DFT results

With PBEsol, we obtain for the band of the Si-O stretch of OH bonded to Si (the higher in wavenumber of 2 such; one mode per cell) at the reacting site after the step O-SiMe3* + SiH(NMe2)3 → O-SiH(NMe2)2* + SiMe3(NMe2) (earlier: SiMe3(NMe2) binds at O-H and loses NMe2 as HNMe2) on α-cristobalite SiO₂(101) surface with 4.9 single silanol groups per nm² (1.6 nm² cell) (remark: such values missed their lab check in r2SCAN+rVV10; the product may have lower forms) a harmonic wavenumber of 968 cm-1.